Computed values

hexagonal rhenium diboride; PET-OMAD-S (machine-learned potential) (remark: without LO-TO splitting); highest-frequency Γ mode without LO–TO splitting 766 1/cm
TaMo2CN2 (space group P3m1); PET-MAD-S 1.6 (machine-learned potential) (remark: without LO-TO splitting); highest-frequency Γ mode without LO–TO splitting 683 1/cm
rock-salt zirconium(IV) carbide; r2SCAN meta-GGA (remark: without LO-TO splitting); highest-frequency Γ mode without LO–TO splitting 403 1/cm [experiment: zone-centre TO phonon = 13 THz (zone-centre optical mode, TO and LO not distinguished)]
TaAgCo2 (space group P4/mmm); GGA-PBE (remark: without LO-TO splitting); highest-frequency Γ mode without LO–TO splitting 253 1/cm